Simulation summary

We ran r2SCAN on a (100)-oriented surface of orthorhombic Cs2PdS2 (space group Cmc21) (7.4 Å thick film) and found that its surface energy σ is 0.53 J/m2.
When the (11-20) surface of La2CoCuO6 (space group R-3) (5.5 Å film) is calculated with r2SCAN+rVV10 (remark: doubtful: it includes the strain energy of another functional's geometry), the surface energy σ is 1.13 J/m2.
We ran PET-OMAD-S (machine-learned potential) on the (100) surface of CuAsSe2 (space group Pna21) (11.4 Å film) and found that its surface energy σ is 0.08 J/m2.
When a (110)-oriented surface of cubic Co3Al (space group Fm-3m) (5.9 Å thick film) is calculated with HSE06 (remark: doubtful: it includes the strain energy of another functional's geometry), the surface energy σ is 1.87 J/m2.
When a (110)-oriented surface of tetragonal GaAlSb2 (space group I-42d) (4.3 Å thick film) is calculated with MS0 (remark: doubtful: it includes the strain energy of another functional's geometry), the surface energy σ is 0.54 J/m2.
When the (110) surface of K2VBr6 (space group C2/m) (11.7 Å film) is calculated with HSE06, the surface energy σ is 0.05 J/m2.
When the (001) surface of La2HfZrPt2 (space group Ibam) (4.7 Å film) is calculated with HISS (remark: doubtful: it includes the strain energy of another functional's geometry), the surface energy σ is 1.22 J/m2.
We ran EAM (force field) on the (10-10) surface of Au3Cu (space group P63/mmc) (9.7 Å film) and found that its surface energy σ is 1.33 J/m2.
We ran PET-OMAD-S (machine-learned potential) on a (11-20)-oriented surface of rhombohedral HgBiAs (space group R3m) (10.0 Å thick film) and found that its surface energy σ is 0.32 J/m2.
When a (100)-oriented surface of tetragonal AgCu2Al4 (space group I4mm) (4.1 Å thick film) is calculated with PBEsol (remark: doubtful: the cell's symmetry or starting geometry may have kept it from a lower structure), the surface energy σ is 1.33 J/m2.
We ran r2SCAN+SOC on a (10-10)-oriented surface of hexagonal Ca3Au2AgIn3 (space group P-62m) (6.8 Å thick film) (remark: doubtful: it includes the strain energy of another functional's geometry) and found that its surface energy σ is 0.95 J/m2.
We ran optB86b-vdW on a (11-20)-oriented surface of rhombohedral BaRh2In (space group R-3m) (11.5 Å thick film) (remark: doubtful: it includes the strain energy of another functional's geometry) and found that its surface energy σ is 1.09 J/m2.
We ran PET-OMat-S (machine-learned potential) on the (101) surface of BaYCo4P4 (space group P4/mmm) (3.5 Å film) and found that its surface energy σ is 1.15 J/m2.
We ran r2SCAN on a (100)-oriented surface of tetragonal ZrNb2N (space group P4/nmm) (9.8 Å thick film) and found that its surface energy σ is 2.41 J/m2.
We ran HSE06 on the (0001) surface of MgGa2 (space group P63/mmc) (13.6 Å film) (remark: doubtful: it includes the strain energy of another functional's geometry) and found that its surface energy σ is 1.37 J/m2.
We ran PBEsol on a (001)-oriented surface of orthorhombic ZrCoSi (space group Pnma) (7.0 Å thick film) and found that its surface energy σ is 2.79 J/m2.
When a (100)-oriented surface of tetragonal BaIrNiAs2 (space group I-4m2) (6.0 Å thick film) is calculated with HSE06 (remark: doubtful: it includes the strain energy of another functional's geometry), the surface energy σ is 0.66 J/m2.
We ran PBEsol on a (10-10)-oriented surface of hexagonal tin monoarsenide (SnAs) (space group P63/mmc) (3.4 Å thick film) and found that its surface energy σ is 0.61 J/m2.
When a (100)-oriented surface of orthorhombic ZrSbSe (space group Immm) (5.6 Å thick film) is calculated with r2SCAN, the surface energy σ is 1.03 J/m2.
When the (110) surface of Li2SiO3 (space group Cmc21) (9.3 Å film) is calculated with revTPSS (remark: doubtful: it includes the strain energy of another functional's geometry), the surface energy σ is 0.94 J/m2.
When a (11-20)-oriented surface of rhombohedral Au2In2SnBi (space group R3m) (4.6 Å thick film) is calculated with r2SCAN, the surface energy σ is 0.53 J/m2.
We ran HSE06 on the (11-20) surface of Sc2InSe (space group R-3m) (7.3 Å film) (remark: doubtful: it includes the strain energy of another functional's geometry) and found that its surface energy σ is 1.03 J/m2.
When a (001)-oriented surface of monoclinic Pd3Ag2Sn (space group P2/m) (6.9 Å thick film) is calculated with PET-OMat-S (machine-learned potential), the surface energy σ is 0.88 J/m2.
When the (100) surface of Ag2CuSnTe4 (space group I-42m) (12.2 Å film) is calculated with HISS (remark: doubtful: it includes the strain energy of another functional's geometry), the surface energy σ is 0.45 J/m2.
When the (001) surface of Ir2Si (space group Pnma) (3.8 Å film) is calculated with PBEsol, the surface energy σ is 2.52 J/m2.
When the (010) surface of La6PtSe5 (space group C2/m) (6.4 Å film) is calculated with r2SCAN+SOC (remark: doubtful: it includes the strain energy of another functional's geometry), the surface energy σ is 0.85 J/m2.
When a (101)-oriented surface of tetragonal FeCu2Al4 (space group I4/mmm) (3.8 Å thick film) is calculated with r2SCAN+rVV10, the surface energy σ is 1.84 J/m2.
We ran vdW-DF3-opt1 on a (110)-oriented surface of tetragonal HgZnO2 (space group I-42d) (7.0 Å thick film) (remark: doubtful: it includes the strain energy of another functional's geometry) and found that its surface energy σ is 0.64 J/m2.
When a (001)-oriented surface of orthorhombic Cs2IrOCl5 (space group Cmcm) (12.9 Å thick film) is calculated with SevenNet-0 (machine-learned potential), the surface energy σ is 0.07 J/m2.
We ran HSE06 on a (001)-oriented surface of orthorhombic perovskite yttrium indate (5.5 Å thick film) and found that its surface energy σ is 1.34 J/m2.
When a (101)-oriented surface of tetragonal CaLa2Cu2O6 (space group I4/mmm) (3.7 Å thick film) is calculated with MACE-MPA-0 (machine-learned potential), the surface energy σ is 0.66 J/m2.
When the (11-20) surface of NiAuSn6 (space group R-3) (12.7 Å film) is calculated with HSE06 (remark: doubtful: it includes the strain energy of another functional's geometry), the surface energy σ is 0.51 J/m2.